DFT results

| Compound | Space group | Method | Result | measured |
|---|---|---|---|---|
| AgSrScSe₃ | #63 | r2SCAN+rVV10 | formation energy -1.61 eV/atom | - |
| Ba₂CeWO₆ | #148 | r2SCAN+U | formation energy -3.08 eV/atom | - |
| K₂AgCl₃F₂ | #123 | r2SCAN | formation energy -1.65 eV/atom | - |
| U₂BN | #11 | r2SCAN | magnetic moment 0.00 μB/atom | - |
| Cs₂SrH₄ | #139 | r2SCAN | electronic permittivity by r2SCAN 2.91 | - |
| Cs₂MgMn₂Te₄ | #134 | r2SCAN+rVV10 | largest altermagnetic splitting 0.45 eV; mean altermagnetic splitting 0.046 eV; lead of the best altermagnetic order over the best other 0.9 meV per magnetic atom | - |
| KNiFeF₆ | #216 | r2SCAN+U | formation energy -2.65 eV/atom | - |
| NaLi8NSe3 | Pm-3m | r2SCAN | density 2.81 g/cm³; energy above competing phases 16 meV/atom; cohesive energy 3.10 eV/atom | - |
| Heusler Ni₂MnSi | - | r2SCAN | volume 11.3 Å³/atom | - |
| LuMgAu₂ | #225 | r2SCAN | bulk modulus 100 GPa | - |
| FeRe₂O₈ | #12 | r2SCAN+U | calculated least direct gap 1.85 eV | - |
| Cu₂ScAlS₄ | #82 | r2SCAN | formation energy -1.15 eV/atom | - |
| Mg₂Ag₅Ga₃ | #87 | r2SCAN | volume 17.1 Å³/atom | - |
| SrAu4Cd2 | I4/mmm | r2SCAN | volume 21.0 Å³/atom | - |
| TiVNi₆ | #194 | r2SCAN | largest atomic moment 1.03 μB; magnetisation 0.13 T; size of the spin polarisation at Fermi level 74 %; lead of parallel spins over the best other order 26 meV per magnetic atom | - |
| BaAgTlC₃S₂ | #164 | r2SCAN+rVV10 | calculated band gap 0.00 eV | - |
| CaV(BO3)2 | P-1 | r2SCAN | calculated band gap 0.52 eV | - |
| LaTa₂O₅N | #123 | r2SCAN | magnetic moment 0.00 μB/atom | - |
| KLi₂P₂ | #139 | r2SCAN | magnetic moment 0.00 μB/atom | - |
| cotunnite SrF₂ | - | HSE06 | calculated band gap 9.31 eV | - |
| Cs₄PdAu₄ | #139 | PBE | magnetic moment 0.00 μB/atom | - |
| TiRh₃B | #221 | r2SCAN | volume 13.2 Å³/atom | - |
| K₆Mn₉Te₄O₂₄ | #2 | r2SCAN+U | volume 14.8 Å³/atom | - |
| LaPdTl | #189 | r2SCAN | formation energy -0.75 eV/atom | - |
| β-TeI | #12 | r2SCAN+rVV10 | formation energy -0.05 eV/atom | TeI (α, P-1): formation enthalpy = -7.95 kJ/mol, or -0.0412 eV/atom (298.15 K, vapour pressure) |
| RbTl4F5 | I-4 | PBE0 | calculated band gap 4.91 eV | - |
| OsSbTe | P21/c | r2SCAN+rVV10 | magnetic moment 0.00 μB/atom | - |
| Rb₂Co₃As₂O₉ | #5 | r2SCAN | volume 14.4 Å³/atom | - |
| KEuFe₄As₄ | #123 | r2SCAN | bulk modulus 41 GPa | - |
| PtAl₂ | #62 | r2SCAN | density 8.93 g/cm³; energy above competing phases 102 meV/atom; cohesive energy 5.15 eV/atom; states at Fermi level 0.27 per eV per atom | PtAl2 (Fm-3m): density = 7.963 g/cm³ (X-ray) |
| LiF | #223 | DD-r2SCANH | calculated band gap 13.56 eV | LiF (Fm-3m): band gap = 13.6 eV (direct, at zone centre) |
| PbHfS3 | Pnma | HSE06 | calculated band gap 2.16 eV | - |